DFT results

Crystal	Space group	System	Functional	Result
chalcopyrite lithium gallium ditelluride	-	hole carriers	r2SCAN+SOC	highest power factor over relaxation time (300 K) 6.4 ×10¹⁰ W/(m K² s); highest power factor over relaxation time (600 K) 21 ×10¹⁰ W/(m K² s); highest power factor over relaxation time (900 K) 35 ×10¹⁰ W/(m K² s)
SbO2	Pna21	electrons	HSE06+SOC	highest power factor over relaxation time (300 K) 7.1 ×10¹⁰ W/(m K² s); highest power factor over relaxation time (600 K) 16 ×10¹⁰ W/(m K² s); highest power factor over relaxation time (900 K) 25 ×10¹⁰ W/(m K² s)
trigonal MgGeSe₂	P-3m1	free carriers (electrons)	r2SCAN+SOC	highest power factor over relaxation time (300 K) 20 ×10¹⁰ W/(m K² s); highest power factor over relaxation time (600 K) 75 ×10¹⁰ W/(m K² s); highest power factor over relaxation time (900 K) 140 ×10¹⁰ W/(m K² s)
Sr2CaO3	P-3m1	holes	r2SCAN+SOC	highest power factor over relaxation time (300 K) 27 ×10¹⁰ W/(m K² s); highest power factor over relaxation time (600 K) 69 ×10¹⁰ W/(m K² s); highest power factor over relaxation time (900 K) 84 ×10¹⁰ W/(m K² s)
orthorhombic La₂Bi₂Ti₃O₁₂	Fmm2	hole carriers	r2SCAN+SOC	highest power factor over relaxation time (300 K) 24 ×10¹⁰ W/(m K² s); highest power factor over relaxation time (600 K) 44 ×10¹⁰ W/(m K² s); highest power factor over relaxation time (900 K) 52 ×10¹⁰ W/(m K² s)
tetragonal HgZnS₂	I-42d	free carriers (electrons)	r2SCAN+SOC	highest power factor over relaxation time (300 K) 1.3 ×10¹⁰ W/(m K² s); highest power factor over relaxation time (600 K) 3.6 ×10¹⁰ W/(m K² s); highest power factor over relaxation time (900 K) 6.6 ×10¹⁰ W/(m K² s)
rock-salt neodymium(III) nitride	-	hole carriers	HSE06	highest power factor over relaxation time (300 K) 35 ×10¹⁰ W/(m K² s); highest power factor over relaxation time (600 K) 110 ×10¹⁰ W/(m K² s); highest power factor over relaxation time (900 K) 200 ×10¹⁰ W/(m K² s)
rhombohedral ErOF (erbium oxide fluoride)	R-3m	free carriers (electrons)	HSE06	highest power factor over relaxation time (300 K) 19 ×10¹⁰ W/(m K² s); highest power factor over relaxation time (600 K) 36 ×10¹⁰ W/(m K² s); highest power factor over relaxation time (900 K) 52 ×10¹⁰ W/(m K² s)
rhombohedral RbErO₂	R-3m	free carriers (electrons)	r2SCAN+SOC	highest power factor over relaxation time (300 K) 11 ×10¹⁰ W/(m K² s); highest power factor over relaxation time (600 K) 30 ×10¹⁰ W/(m K² s); highest power factor over relaxation time (900 K) 57 ×10¹⁰ W/(m K² s)
rock-salt calcium monotelluride	-	hole carriers	r2SCAN+SOC	highest power factor over relaxation time (300 K) 5.0 ×10¹⁰ W/(m K² s); highest power factor over relaxation time (600 K) 13 ×10¹⁰ W/(m K² s); highest power factor over relaxation time (900 K) 23 ×10¹⁰ W/(m K² s)
Ag2InAlTe4	I-4	electrons	HSE06+SOC	highest power factor over relaxation time (with a coefficient of at least 100 microvolt per K, 300 K) 1.3 ×10¹⁰ W/(m K² s); highest power factor over relaxation time (with a coefficient of at least 100 microvolt per K, 600 K) 4.4 ×10¹⁰ W/(m K² s); highest power factor over relaxation time (with a coefficient of at least 100 microvolt per K, 900 K) 18 ×10¹⁰ W/(m K² s)
orthorhombic BaMgSe₂	Cmcm	free carriers (electrons)	r2SCAN+SOC	highest power factor over relaxation time (300 K) 3.0 ×10¹⁰ W/(m K² s); highest power factor over relaxation time (600 K) 8.4 ×10¹⁰ W/(m K² s); highest power factor over relaxation time (900 K) 15 ×10¹⁰ W/(m K² s)